Simulation summary

- Y2Ga3 [Immm]: r²SCAN ΔE_f -0.66 eV/atom